First-principles data

| Crystal | Space group | Case | Functional | Remark | Result |
|---|---|---|---|---|---|
| Al3 Cu2 Pt1 | Cmmm | - | r2SCAN+SOC | - | cell volume per atom 13.6 A^3/atom |
| Al6 As5 P1 | P$\bar{4}$m2 | at 2 GPa | GW (G₀W₀@r2SCAN) | - | calculated minimum direct energy gap 2.205 eV |
| Al1 As1 Ni5 | P4/mmm | - | AM05 | - | near-Fermi-level density of states (DOS, window half-width ≈ 0.2 eV) 0.206 states/eV per atom |
| Sr2TeBr2 | R-3m | +1.5% uniaxial strain along [0001] | r2SCAN+D3(BJ) | without LO-TO splitting | highest-frequency Γ mode without LO–TO splitting 162 cm-1 |